DFT results

Within PBEsol, from the optical spectrum, Ti2CdC MAX phase (wavelength: 800, thickness: 10) is found to have a plasma energy of the free electrons of 4.07 eV.
NOF3 [R3m] was studied in BSE on r2SCAN, where its linear dichroism of the F K edge equals 3.232 Mb and its depth of the F K edge's first peak under the conduction band by the Bethe-Salpeter equation equals 7.6 eV.
Within r2SCAN+D4, Hf2Nb(SH)S5 [Cm] is found to have a formation energy of -1.36 eV per atom.
Within r2SCAN+D4, LuCuS2 [Pnma] is found to have a formation energy of -1.56 eV per atom.